First-principles data

formula & system & method & remark & result \\
\hline
Si(100)-(2×1), with one Cl on each dimer atom & etch step (*Si)2(*SiCl)GeCl + Cl2(g) → (*Si)2GeCl2 + *SiCl2 (Cl2 breaking the Ge-Si dimer bond; Ge in place of the reacting Si atom), 1.18 nm² cell & r2SCAN+rVV10 & its electronic state is in doubt & ZPE correction to the activation energy from the adsorbed state -0.03 eV; zero-point vibrational energy correction to the TS energy, with separated reactants as the zero of energy -0.02 eV \\
amorphous SiO2 with a surface OH density of 4.1 nm⁻² & etch step (*O)3SiF + ClF3(g) → (*O)2SiF2 + *OClF2 (ClF3 breaking the Si-O back bond), at the Si that starts bonded to F at 1.59, O at 1.60, O at 1.61 and O at 1.63 Å, whose 1.63 Å bond breaks, 1.45 nm² cell & r2SCAN+rVV10 & one patch of a glass that a learned potential made; one site of one small amorphous model; the reference surface relaxed to a lower form; the surface is metastable, as it has a lower form & zero-point energy correction to the barrier relative to the adsorbed reactant -0.02 eV; change in zero-point energy from the separated reactants to the transition state 0.01 eV; vibrational zero-point correction to ΔE_ads of the unreacted molecule 0.03 eV; ZPE correction to ΔE_rxn (product relative to separated reactants) 0.01 eV \\